{"compound": "amorphous InGaZnO4", "system": "Ga atom (neighbours O at 1.81, 1.84 and 1.87 Å; nearest metal Ga at 2.87 Å; 1.84 Å from the defect) with the most spin in its sphere at an O vacancy (charge +1; the missing O was bonded to 1 In, 2 Ga and 1 Zn; nearest metals Ga at 1.8 Å, Zn at 2.1 Å, In at 2.3 Å, Ga at 2.3 Å and Ga at 3.4 Å)", "method": "LAK on r2SCAN geometries", "remark": "not checked against measurements; a learned potential made the glass; it may ionize in a larger cell; the isotropic part lacks core polarization; this form is never the stable one in HSE06", "⁶⁹Ga Fermi-contact hyperfine constant [MHz]": 1693, "smallest-magnitude ⁶⁹Ga A-tensor principal value [MHz]": 1633, "⁶⁹Ga hyperfine tensor eigenvalue of second-largest magnitude [MHz]": 1636, "principal value of A(⁶⁹Ga) with the largest magnitude [MHz]": 1811}
{"compound": "Ru7B3", "space_group": "P63mc", "system": "r2SCAN-optimized geometry", "method": "PBEsol + Boltzmann transport with a constant relaxation time", "remark": "the same calculation in r2SCAN missed its lab check on Hall coefficients for a constant mean free path", "295 K ordinary Hall coeff. (low field, B along a, − for electrons, + for holes) [×10⁻¹⁰ m³/C]": 4.73, "ordinary part of the weak-field Hall coefficient at 295 K for H//c (R_H < 0 if electron-like) [×10⁻¹⁰ m³/C]": 7.51, "orientationally averaged weak-field ordinary Hall coefficient at 295 K [×10⁻¹⁰ m³/C]": 5.66}
{"compound": "the gas-phase dissociative ionization e⁻ + Ru(PhEt)(dmbd) → Ru(PhEt) + dmbd⁺ + 2 e⁻", "system": "PhEt: ethylbenzene, dmbd: 2,3-dimethylbutadiene", "method": "B2GP-PLYP-D3(BJ)//ωB97X-D3(BJ)", "remark": "not checked against measurements; the double hybrid and the other functionals disagree", "thermodynamic energy threshold E_thr at 0 K [eV]": 12.59}
{"compound": "Hf", "space_group": "P63/mmc", "system": "slip by 1/3[-1-123] on the (11-22) plane", "method": "r2SCAN", "Burgers vector magnitude of the slip [Å]": 5.975}
{"compound": "the gas-phase reaction Ru(EtCp)Et(CO)2 → Ru(EtCp)H(CO)2 + C2H4", "method": "ωB97M-V//PBE0-D3(BJ) in PySCF", "remark": "not checked against measurements", "reaction enthalpy at 298 K [kJ mol⁻¹]": 57.6}
{"compound": "GaAs:Zn (F-43m, N_Zn = 8.1×10²⁰ cm⁻³, 3.7% of Ga sites)", "system": "neutral dopants arranged periodically, fixed undoped r2SCAN cell, without spin-orbit interaction", "method": "LAK on r2SCAN geometries", "remark": "not checked against measurements", "E_V(doped) − E_V(undoped) with the host cores aligned [eV]": 0.103, "spectral weight retained by the valence band edge [%]": 96, "Zn share of the VB edge [%]": 2.8, "ΔE_CBM (doped minus undoped, host cores aligned) [eV]": 0.057, "fraction of spectral weight preserved at the conduction band edge [%]": 96, "percentage contribution of zinc to the conduction band minimum (CBM) [%]": 0.3}
{"compound": "SiGe", "space_group": "F-43m", "system": "Ge knock-on, 17.2 eV PKA bonded to 4 Si, 144-atom supercell, 0 K, recoil along [-0.08 -1 -0.75], 33° from the direction to a bonded neighbor, impact parameter 0.6 Å relative to the Ge atom 3.9 Å ahead, single trajectory", "method": "r2SCAN molecular dynamics", "excess potential energy over the defect-free crystal at t = 6.34 fs [eV]": 1.21, "excess potential energy over the defect-free crystal at t = 8.07 fs [eV]": 1.93, "excess potential energy over the defect-free crystal at t = 11.67 fs [eV]": 3.56, "excess potential energy over the defect-free crystal at t = 17.68 fs [eV]": 4.66, "excess potential energy over the defect-free crystal at t = 26.45 fs [eV]": 4.96, "excess potential energy over the defect-free crystal at t = 39.77 fs [eV]": 7.91}
{"compound": "isolated neutral Ti–Re atom pair", "system": "lowest-energy electronic solution found, vs. two non-interacting atoms", "method": "scalar-relativistic r2SCAN", "remark": "not checked against measurements", "two-body interaction energy at 0.7 Å separation [eV]": 652.1, "two-body interaction energy at 0.8 Å separation [eV]": 370.6, "two-body interaction energy at 0.9 Å separation [eV]": 214.0}
{"compound": "Ru", "space_group": "P63/mmc", "system": "under [2-1-10] uniaxial compressive stress", "method": "r2SCAN", "remark": "not checked against measurements; in r2SCAN an instability sets in before the peak", "ideal compressive strength σ_c (first local maximum in true stress) [GPa]": 120.8, "compressive ε_eng at σ_peak [%]": 15.3, "theoretical strength as a fraction of the modulus of elasticity E": 0.236}
{"compound": "non-crystalline In-Ga oxide of metal composition In:Ga = 1:2", "system": "O atom (bonded to 1 In and 2 Ga; 3.05 Å from the defect) at interstitial H (charge -1; as a hydroxyl; nearest metals Ga at 2.3 Å, Ga at 2.6 Å, Ga at 2.7 Å, In at 2.8 Å and Ga at 3.1 Å)", "method": "r2SCAN", "remark": "not checked against measurements; a learned potential made the glass; metals trap two of the electrons, and in HSE06 such forms are almost never as stable as charge +1; includes a lasting rearrangement of the glass; without the cell's charged background, about 0.2 eV higher per unit of positive charge; with the core hole its sign may differ", "initial-state O 1s binding energy relative to the average for oxygen in the defect-free film [eV]": 0.44, "initial-state oxygen 1s core-electron binding energy minus that of the same atom without the defect [eV]": 0.02}
{"compound": "tetragonal (P42/nmc) HfO2 with Sr on 9.38% of the cation sites and compensating vacancies on 4.69% of the O sites", "system": "stress-free, one quasi-random Hf29Sr3O61 cell", "method": "r2SCAN+rVV10", "remark": "this method missed its lab check; the tetragonal cell is distorted, and is tetragonal only on average", "average clamped static dielectric constant": 26.4, "smallest principal component of the clamped static dielectric tensor": 22.9, "intermediate principal value of the clamped static dielectric tensor": 26.2, "largest principal static relative permittivity ε^S": 30.1}
{"compound": "InAs", "system": "point defect C_In, net charge +1 e", "method": "r2SCAN + T-matrix", "remark": "not checked against measurements; the defect's scattering is probably a little low; a weak resonance can come from the cell's size; the host's gap nearly or wholly closes in this functional", "phonon-scattering resonance frequency f_res [THz]": 2.6}
{"compound": "monoclinic (P21/c) Hf0.5Zr0.5O2 with In on 12.5% of the cation sites and Ta on 12.5% of the cation sites", "system": "stress-free, one quasi-random Hf12Zr12In4Ta4O64 cell", "method": "HSE06 on r2SCAN+rVV10 geometries", "remark": "not checked against measurements", "energy relative to the polar orthorhombic Pca2_1 phase [meV per formula unit]": -53.3}
{"compound": "(101)-oriented α-cristobalite SiO2 with a single-silanol surface concentration of 4.9 × 10¹⁴ cm⁻²", "system": "Mo atom (in C8H18MoN2; bonded to 2 N, and to O of the surface) of the adsorbed product of the step O-Mo(NtBu)2(NMe2)* + H → O-Mo(NtBu)2* + HNMe2 (earlier: Mo(NtBu)2(NMe2)2 binds at O-H and loses NMe2 as HNMe2), surface coverage 0.61 nm⁻²", "method": "r2SCAN ΔSCF on r2SCAN+rVV10 geometries", "remark": "its lab check passed, but had no case like this; its calibration, in a metal, may not carry over; the product may have lower forms; about the mean of a spin-split line; less sure for a transition metal in a compound", "binding energy E_b of the molybdenum 3d5/2 level with respect to the vacuum level of the surface without adsorbates (calibrated to one measured line) [eV]": 235.72}
{"compound": "gaseous Ge(NMe2)4", "system": "name: tetrakis(dimethylamino)germane", "method": "B2GP-PLYP-D3(BJ)//ωB97X-D3(BJ)", "remark": "not checked against measurements", "vertical ionization energy [eV]": 7.46, "IE_ad [eV]": 7.17}
{"compound": "amorphous indium gallium zinc oxide with an atomic ratio of In:Ga:Zn = 1:1:4", "system": "O atom (bonded to 1 In and 3 Zn; 2.84 Å from the defect) at an O vacancy holding one H (charge -1; as H on metal; the missing O was bonded to 1 In and 3 Zn; nearest metals Ga at 1.5 Å, In at 1.8 Å, Zn at 2.5 Å, Zn at 2.6 Å and Zn at 3.3 Å)", "method": "LAK on r2SCAN geometries", "remark": "such values missed their lab check; a learned potential made the glass; metals trap two of the electrons, and in HSE06 such forms are almost never as stable as charge +1", "C_Q (e²qQ/h) of ¹⁷O [MHz]": -1.58}
{"compound": "IrAl", "space_group": "Pm-3m", "system": "S at a vacancy trap on the Al sublattice, S adjacent to 6 Ir and 2 Al", "method": "PBEsol on rescaled r2SCAN geometries", "remark": "not checked against measurements; the real crystal is probably full of vacancies, unlike this ideal one; the small cell strains the interstitial, raising its energy", "binding energy E_b between the vacancy and the S interstitial (zero-point vibrations omitted, positive if binding is favourable) [eV]": 3.57, "S–vacancy binding energy (relative to interstitial S, positive for attraction, with r2SCAN ZPE correction) [eV]": 3.60}
{"compound": "180° domain wall on (010) in ferroelectric orthorhombic Pca2_1 HfO2 with Zr substituted for Hf at the wall", "system": "with the tetragonal pattern reversed and the polar layers in register, which is locally Pbca, at +1% biaxial strain across the polar axis, charge 0, defect at (0, 0, 0) of the non-polar parent's cell, one defect per 53 Å² of wall, wall moving with oxygen crossing the cation plane", "method": "HSE06 on r2SCAN+rVV10 geometries", "remark": "not checked against measurements", "energy barrier for the DW to step through the point defect, easy direction of motion [eV]": 0.973, "activation energy for the domain wall to step through the defect (harder direction) [eV]": 0.976, "highest overall energy barrier for domain-wall motion past the defect in the easier direction [eV]": 0.977, "overall migration barrier of the domain wall past the defect in the harder direction [eV]": 0.977, "domain-wall propagation barrier in the absence of the defect, at equal wall area [eV]": 0.973}
{"compound": "Si4O5N2 on Si(001)", "system": "Si dangling bond (backed by two N and one O) with added F (charge 0; 2.4 Å into the amorphous Si4O5N2 from the interface; nearest its centre are F at 0.8 Å, Si at 0.8 Å and O at 1.9 Å) in a stack", "method": "PBEsol on HSE06 geometries", "remark": "atoms' shifts narrowly missed their lab check; one small model of the interface", "initial-state O 1s XPS shift produced by the defect at a single atomic site 3.1 Å from its center [eV]": -0.03, "initial-state Si 2p XPS shift produced by the defect at a single atomic site 3.2 Å from its center [eV]": -0.04, "defect-induced ΔE_B(O 1s) (initial state, one atom 3.3 Å from the defect center, lower of 2 distinct values there) [eV]": -0.15, "initial-state O 1s BE shift due to the defect for the atom with the higher of 2 distinct values 3.3 Å from its center [eV]": -0.03, "defect-induced initial-state Si 2p binding-energy shift averaged over 2 atoms 3.5 Å from the defect center (lower-valued of 2 site types at that distance) [eV]": 0.05, "initial-state Si 2p BE shift due to the defect for the atom with the higher of 2 distinct values 3.5 Å from its center [eV]": 0.08}
{"compound": "gas-phase reaction Al(CH3CH(CH2)CH3)2(CH2CHCH2) → Al(CH3CH(CH2)CH3)(CH2CHCH2) + CH3CH(CH2)CH3", "method": "r2SCAN-D4//PBE0-D3(BJ)", "remark": "not checked against measurements", "reaction enthalpy at 298 K [kJ mol⁻¹]": 278.9}
{"compound": "the reaction SiI3OC(CH3)(CHC(CH3)(O))* → SiI2OC(CH3)(CHC(CH3)(O))* + I* on Si-terminated CoSi2(111)", "method": "r2SCAN+rVV10//rev-vdW-DF2", "remark": "the same calculation in rev-vdW-DF2 missed its lab check", "E_TS − E(gas-phase reactant) [eV]": -1.35}
{"compound": "the aqueous reaction H2O2 + Si(OH)(AsH2)(SiH3)2 → H2O + Si(OH)(AsH2)(SiH3)(OSiH3)", "system": "undissociated molecules at 1 mol/L in pure water, no explicit solvent", "method": "r2SCAN-D4/SMD//B3LYP-D4", "remark": "checked against only a few measurements", "G(products) − G(reactants) at 25 °C [kJ mol⁻¹]": -509.8}
{"compound": "gas-phase F-loss channel [CoHF]⁺ → [CoH]⁺ + F", "method": "ωB97M-V//ωB97X-D3(BJ)", "remark": "not checked against measurements; spin-contaminated", "fragmentation energy at 0 K [eV]": 2.47}
{"compound": "reaction Rh(hfac)(CO)2(g) + 1/2 Si2H6(g) → Rh(s) + SiH3OC(CF3)(CHC(CF3)(O))(g) + 2 CO(g)", "system": "hfac: hexafluoroacetylacetonate", "method": "ωB97M(2) with measured sublimation enthalpies", "remark": "the same calculation in ωB97M-V missed its lab check", "ΔH(298 K) of reaction [eV]": 0.23}
{"compound": "O adatom layer on Al3Sc(111) terminated by both Al and Sc atoms", "system": "in-plane cell area 1.16 nm²", "method": "r2SCAN+rVV10//rev-vdW-DF2", "remark": "not checked against measurements; lies above a mixture of thinner and denser layers in rev-vdW-DF2", "average formation energy per adsorbate at a coverage of 3.4 nm⁻², relative to gas-phase O2 [eV]": -4.82, "average formation energy per adsorbate at a coverage of 6.9 nm⁻², relative to gas-phase O2 [eV]": -4.86, "average formation energy per adsorbate at a coverage of 10.3 nm⁻², relative to gas-phase O2 [eV]": -4.94}
{"compound": "Al(NMe2)3 adsorbed on fluorinated α-Al2O3(0001), with 15.3 bridging F per nm²", "system": "coverage 0.73 per nm², intact", "method": "r2SCAN+rVV10", "energy cost of deforming the surface to its adsorbed geometry [eV]": 0.00, "adsorbate deformation energy [eV]": 0.03, "interaction energy of the deformed adsorbate and surface [eV]": -0.64, "nonlocal dispersion contribution to the adsorption energy [eV]": -0.51}
{"compound": "Pca2₁ Hf0.5Zr0.5O2 with 3.12% Ca on cation sites, compensated by vacancies on 1.56% of O sites", "system": "film orientation (001), -1% biaxial strain, Zr16Hf15CaO63 simulation cell, one quasi-random structure", "method": "r2SCAN", "remark": "not checked against measurements", "average clamped static dielectric constant": 22.8, "ε_⊥ (static, normal to the film plane, fixed strain)": 24.9, "⟨ε_∞⟩": 4.82, "static relative permittivity ε_r along the long axis a at constant strain": 19.8, "static dielectric tensor component ε_22 at constant strain": 23.7, "clamped static relative permittivity along the polar axis c": 24.9}
{"compound": "the gas-phase dissociation Hf(NEt2)⁺ → Hf + NEt2⁺ (rearranged)", "method": "ωB97M-V//ωB97X-D3(BJ)", "remark": "not checked against measurements; an atom's spin-orbit lowering may be too small", "fragmentation energy at 0 K [eV]": 3.16}
{"compound": "gas-phase reaction YCl2(NiPr2) → YCl2 + NiPr2", "method": "CCSD(T)//PBE0-D3(BJ)", "remark": "not checked against measurements", "BDE_298 [kJ mol⁻¹]": 389.2}
{"compound": "clean alpha-phase MoO3(010) substrate after H2O adsorption", "system": "undissociated, 0.77 molecules/nm²", "method": "rev-vdW-DF2//r2SCAN+rVV10", "E_ad (negative values indicate attraction to the surface) [eV]": -0.25}
{"compound": "Si(100)-(2×1) slab fully F-capped at the dimers, one F per dimer atom", "system": "etch step (*Si)2(*SiF)Si• + C2F6(g) → (*Si)2(*SiF)SiF + CF3(CF2)(g) (the dangling bond taking F from C2F6), surface area of 1.18 nm² per cell", "method": "transition-state theory on r2SCAN+rVV10", "remark": "this method missed its lab check on barriers; semilocal DFT tends to lower or remove radicals' barriers", "base-10 logarithm of the forward rate per unoccupied site in s⁻¹, from the gas at 1 Torr, 25 °C": -10.7, "base-10 logarithm of the forward rate per unoccupied site in s⁻¹, from the gas at 1 Torr, 250 °C": -5.2, "base-10 logarithm of the forward rate per unoccupied site in s⁻¹, from the gas at 1 Torr, 600 °C": -2.0, "log10 of the rate coefficient in s⁻¹ for crossing the activation barrier from the adsorbed state, 25 °C": -4.4, "log10 of the rate coefficient in s⁻¹ for crossing the activation barrier from the adsorbed state, 250 °C": 3.1, "log10 of the rate coefficient in s⁻¹ for crossing the activation barrier from the adsorbed state, 600 °C": 7.2}
{"compound": "clean Pt(111)", "system": "one impact of a neutral 6.8 eV Xe atom, incident axis tilted 30° from the surface normal, two top-layer Pt atoms 1.11 and 1.77 Å off axis, slab T = 0 K, depth from the top host atom (+ below, − above)", "method": "r2SCAN molecular dynamics", "remark": "one trajectory, not a mean", "kinetic energy (KE) of the substrate atoms at a simulation time of 159.7 fs [eV]": 2.13, "kinetic energy (KE) of the substrate atoms at a simulation time of 201.7 fs [eV]": 2.03, "kinetic energy (KE) of the substrate atoms at a simulation time of 237.7 fs [eV]": 1.51, "kinetic energy (KE) of the substrate atoms at a simulation time of 309.7 fs [eV]": 1.75, "kinetic energy (KE) of the substrate atoms at a simulation time of 345.7 fs [eV]": 2.22, "kinetic energy (KE) of the substrate atoms at a simulation time of 387.7 fs [eV]": 2.51}